First-principles data

When a surface Hf atom (bonded to 6 O, and to F of the adsorbate; 1.4 Å below the adsorbate-free surface's top heavy atom) beside intact adsorbed XeF2 on clean monoclinic HfO₂(1̄11) slab (adsorption density 0.76 nm⁻²) is calculated with r2SCAN+rVV10 (remark: at best metastable, as a reacted form is lower), the shortest Hf–O bond is 2.07 Å, the maximum Hf–O bond length is 2.17 Å and the length of the Hf-F bond to the adsorbed species is 2.24 Å.